| Formula | Symmetry | Case | Method | Result | expt. |
|---|---|---|---|---|---|
| NiSi3As | P3m1, trigonal | - | DFT-r2SCAN | mass density 4.12 g/cm^3; E_hull (compound itself excluded from the hull) 30 meV/atom; atomization energy per atom 4.54 eV per atom; total DOS at the Fermi energy 0.12 per eV per atom | - |
| Pd3Ga4Sn3 | Im-3m, cubic | - | r2SCAN+rVV10 | magnetic moment per atom 0.00 μB per atom | - |
| Sr3Sc2O6 | R-3c, rhombohedral | - | DFT-r2SCAN | mass density 4.76 g/cm^3; E_hull (compound itself excluded from the hull) 25 meV/atom; atomization energy per atom 6.15 eV per atom | - |
| Tl2O | R-3m | - | rev-vdW-DF2 | E_f -0.64 eV per atom | formation enthalpy = -178.7 kJ/mol (298 K) |
| pyrite platinum diphosphide | - | (110) slab | r2SCAN+rVV10 | specific surface energy 2.26 J/m² | - |
| ZnTe with 10% CdTe, doped with 10^17.75 cm⁻³ P, grown at 700 °C with anion share 0.2 | - | - | Our DFT code (r2SCAN) | log10 of the p-type carrier density in 1/cm³ 17.65; log₁₀ of the solubility C_sol in cm⁻³ 20.04; supersaturation of the dopant -0.916 eV | - |
| CdI | P21/m, monoclinic | - | r2SCAN+D4 | volume per atom 39.1 A^3/atom | - |
| CuI containing 10^15.1 Li atoms/cm³, grown at 200 °C and anion richness 1 (0 = anion-poor, 1 = anion-rich) | - | - | VASP (PBEsol with hybrid band edges) | log10 of the p-type carrier density in 1/cm³ 19.03; acceptor binding energy 0.150 eV; log10 of the compensating charge density in cm⁻³ 16.09; supersaturation of the dopant -0.570 eV | - |